{"compound": "Pb3S2Se", "space_group": "Cmmm", "method": "GGA-PBE", "remark": "doubtful: the cells may differ in a second way, such as a distortion that only some of them made, so their differences needn't come from the stated change", "density [g/cm³]": 7.528, "mean distance to the nearest neighbour [Å]": 3.017}